Simulation summary

| Formula | Case | Functional | Remark | Result |
|---|---|---|---|---|
| a-Si3N4 with an areal density of 4.3 per nm² for NH2 and 4.3 per nm² for NH | MoO2Cl2 adsorbed on a full inhibitor layer of 2,2,6,6-tetramethyl-3,5-heptanedione (enol) (bound by Hthd + NH2* → C11H19O2* + NH3; 1.7 per nm²), less one molecule per cell,, 1.16 nm² cell | transition-state theory on r2SCAN+rVV10 | not checked against measurements; one patch of a glass that a learned potential made; the reference layer relaxed to a lower form; the slab has a lower form; with estimated vibrations | Arrhenius activation energy of molecular desorption (400 °C) 1.09 eV; log10 of the prefactor of molecular desorption in s⁻¹ (400 °C) 17.4; log10 of the rate constant of molecular desorption in s⁻¹ (250 °C) 6.8; log10 of the rate constant of molecular desorption in s⁻¹ (400 °C) 9.2; log10 of the rate constant of molecular desorption in s⁻¹ (550 °C) 10.6 |
| bare tungsten(110) | tetrakis(dimethylamido)hafnium adsorbed, 1.13 nm² cell | transition-state theory on optB88-vdW//r2SCAN+rVV10 | not checked against measurements | Arrhenius activation energy of molecular desorption (250 °C) 3.34 eV; log10 of the rate constant of molecular desorption in s⁻¹ (150 °C) -15.9; log10 of the rate constant of molecular desorption in s⁻¹ (250 °C) -8.3; log10 of the rate constant of molecular desorption in s⁻¹ (350 °C) -3.2; log10 of the rate constant of molecular desorption in s⁻¹ (450 °C) 0.5 |
| bare TiN(100) surface | imidazole adsorbed, 1.16 nm² cell | transition-state theory on optB88-vdW//r2SCAN+rVV10 | not checked against measurements; its electronic state is in doubt | Arrhenius activation energy of molecular desorption (250 °C) 1.00 eV; log10 of the rate constant of molecular desorption in s⁻¹ (150 °C) 4.8; log10 of the rate constant of molecular desorption in s⁻¹ (250 °C) 7.1; log10 of the rate constant of molecular desorption in s⁻¹ (350 °C) 8.6; log10 of the rate constant of molecular desorption in s⁻¹ (450 °C) 9.7 |
| a-SiO2 slab with 4.1 surface OH per nm² | (benzene)(1,3-cyclohexadiene)ruthenium adsorbed on a full inhibitor layer of acetic acid (bound by AcOH + OH* → C2H3O2* + H2O; 3.4 per nm²), 1.45 nm² cell | transition-state theory on rev-vdW-DF2//r2SCAN+rVV10 | not checked against measurements; one patch of a glass that a learned potential made; the slab has a lower form; with estimated vibrations | Arrhenius activation energy of molecular desorption (250 °C) 0.55 eV; log10 of the rate constant of molecular desorption in s⁻¹ (150 °C) 11.3; log10 of the rate constant of molecular desorption in s⁻¹ (250 °C) 12.6 |
| non-crystalline Al2O3 with an areal fluorine density of 7.2 atoms nm⁻² | aniline adsorbed, 1.11 nm² cell | transition-state theory on r2SCAN+rVV10 | not checked against measurements; includes a rearrangement of the surface; one patch of a glass that a learned potential made; the slab has a lower form | Arrhenius activation energy of molecular desorption (250 °C) 1.87 eV; log10 of the prefactor of molecular desorption in s⁻¹ (250 °C) 18.2; log10 of the rate constant of molecular desorption in s⁻¹ (150 °C) -4.0; log10 of the rate constant of molecular desorption in s⁻¹ (250 °C) 0.2; log10 of the rate constant of molecular desorption in s⁻¹ (350 °C) 3.1; log10 of the rate constant of molecular desorption in s⁻¹ (450 °C) 5.2 |
| bare Cu(111) | tris(dimethylamino)(methyl)silane adsorbed, 0.88 nm² cell | transition-state theory on r2SCAN+rVV10 | - | Arrhenius activation energy of molecular desorption (250 °C) 0.91 eV; log10 of the prefactor of molecular desorption in s⁻¹ (250 °C) 20.3; log10 of the rate constant of molecular desorption in s⁻¹ (150 °C) 9.4; log10 of the rate constant of molecular desorption in s⁻¹ (250 °C) 11.5; log10 of the rate constant of molecular desorption in s⁻¹ (350 °C) 12.9 |
| amorphous Si2N2O substrate exposing 1.7 NH2, 3.4 OH and 3.4 NH sites per square nanometer | BCl3 adsorbed, 1.18 nm² cell | transition-state theory on ωB97M-V//r2SCAN+rVV10 | not checked against measurements; includes a surface proton's move; one patch of a glass that a learned potential made; the slab has a lower form | Arrhenius activation energy of molecular desorption (250 °C) 1.45 eV; log10 of the rate constant of molecular desorption in s⁻¹ (150 °C) 0.6; log10 of the rate constant of molecular desorption in s⁻¹ (250 °C) 3.9; log10 of the rate constant of molecular desorption in s⁻¹ (350 °C) 6.2; log10 of the rate constant of molecular desorption in s⁻¹ (450 °C) 7.8 |
| a-TiO2 slab with 4.1 surface OH per nm² | (ethylcyclopentadienyl)(pyrrolyl)ruthenium adsorbed, 1.46 nm² cell | transition-state theory on r2SCAN+rVV10 | not checked against measurements; one patch of a glass that a learned potential made | Arrhenius activation energy of molecular desorption (250 °C) 1.64 eV; log10 of the prefactor of molecular desorption in s⁻¹ (250 °C) 18.9; log10 of the rate constant of molecular desorption in s⁻¹ (150 °C) -0.6; log10 of the rate constant of molecular desorption in s⁻¹ (250 °C) 3.1; log10 of the rate constant of molecular desorption in s⁻¹ (350 °C) 5.7; log10 of the rate constant of molecular desorption in s⁻¹ (450 °C) 7.5 |